## amorphous phase of InGaZnO₄ (3 K/ps quench), O atom (bonded to 1 Ga and 3 Zn; 2.88 Å from the defect) at an O vacancy holding one H (charge +1; as H on metal; the missing O was bonded to 1 Ga and 2 Zn; nearest metals Ga at 1.5 Å, Zn at 2.0 Å, Zn at 2.6 Å, Ga at 2.9 Å and Ga at 2.9 Å)
DFT-r2SCAN results
remark: such values missed their lab check; a learned potential made the glass; includes a lasting rearrangement of the glass
quadrupole coupling C_Q of ¹⁷O: 2.65 MHz
field-gradient asymmetry η: 0.07